Simulation summary

Formula  Space group  Theory  Result
ordered Zr$_{0.25}$Ti$_{0.75}$Sb$_{0.5}$P$_{0.5}$  P3m1  r2SCAN  plasma frequency 2.17 eV; rms Fermi velocity 3.22 ×10⁵ m/s; resistivity times mean free path 36.5 ×10⁻¹⁶ Ω m²; lowest plasma frequency 1.90 eV; highest plasma frequency 2.30 eV; resistivity times mean free path along best axis 32.0 ×10⁻¹⁶ Ω m²
Rb$_2$Np(PO$_4$)$_2$  P$\bar{3}$  r2SCAN+U  mean Bader charge (Rb) 0.89 e; mean Bader charge (Np) 2.73 e; mean Bader charge (P) 3.87 e; mean Bader charge (O) -1.53 e